## Al6CoGe2 (P-6, hexagonal)
r²SCAN results
density of states N(E) averaged over approximately EF ± 0.4 eV: 0.308 states/eV per atom

## Ba6NiAu (P-31c)
r²SCAN results
density of states N(E) averaged over approximately EF ± 0.4 eV: 0.910 states/eV per atom
GH: 7.27 GPa
Young's modulus (Voigt–Reuss–Hill average): 18.32 GPa
elastic stiffness constant C11: 21.93 GPa
elastic stiffness constant C12: 7.55 GPa
elastic stiffness constant C13: 6.86 GPa

## AlGaO2Zr12 (R-3, rhombohedral), biaxially strained by +1.5% in the (0001) plane
OFR2 results
density of states N(E) averaged over approximately EF ± 0.4 eV: 0.878 states/eV per atom

## MoNbO5 (Pmma, orthorhombic)
HSE results
density of states N(E) averaged over approximately EF ± 0.4 eV: 0.219 states/eV per atom

## Nb8Ni3Pd (C2/m, monoclinic)
HSE results
density of states N(E) averaged over approximately EF ± 0.4 eV: 0.627 states/eV per atom

## BiTe3Y4 (Pmmm, orthorhombic)
r²SCAN results
density of states N(E) averaged over approximately EF ± 0.4 eV: 0.504 states/eV per atom
energy relative to the ordered I4/mmm structure: 1.598 meV atom⁻¹

## Ca8Mg5Zn (Cmmm)
SG4 results
density of states N(E) averaged over approximately EF ± 0.4 eV: 0.810 states/eV per atom

## S2Sc3Te (P-3m1, trigonal), P = 2 GPa
r2SCAN+D3(BJ) results
density of states N(E) averaged over approximately EF ± 0.4 eV: 0.552 states/eV per atom

## TiOF (titanium(III) oxyfluoride) (P41212, tetragonal)
GGA-PBEsol results
density of states N(E) averaged over approximately EF ± 0.4 eV: 0.607 states/eV per atom
spin polarisation near the Fermi level: 61.45 %
highest spin magnetic moment among all atomic sites: 0.681 μB

## Re2Se5Sn2Te3 (P3m1, trigonal)
vdW-DF-C09 results
remark: doubtful: the average over energy may be far from the value at the Fermi level itself, and can even change the other way
density of states N(E) averaged over approximately EF ± 0.4 eV: 0.568 states/eV per atom

## AsIrZr (P-43m, cubic)
DFT-LDA results
density of states N(E) averaged over approximately EF ± 0.4 eV: 0.548 states/eV per atom

## MnPd8 (I4/mmm, tetragonal), non-spin-polarized
HSE results
density of states N(E) averaged over approximately EF ± 0.4 eV: 0.772 states/eV per atom
E − EFM (FM-initialized reference): 4507 meV per Mn atom